With r2SCAN, we obtain for B on O's site in wurtzite ZnO (P63mc) (charge +3, B relaxed off the site, like an interstitial beside a vacancy) a B–Zn distance for the 2nd nearest Zn atom among the neighbors of B and of its initial site of 2.71 Å, a B–Zn bond-stretching force constant k (2nd closest Zn among the neighbours of B and of its original site) of 2.0 eV/Å², a boron–zinc separation for the 3rd to 4th closest Zn atoms in the combined coordination environment of B and its starting site of 2.81 Å, a B–Zn stretching force constant for the 3rd to 4th nearest Zn among the neighbors of B and of its initial site of 1.7 eV/Å², a 5th shortest B···Zn contact distance among Zn atoms adjacent to B or to its initial position of 4.55 Å and a B–Zn stretching force constant for the 5th nearest Zn among the neighbors of B and of its initial site of 0.5 eV/Å².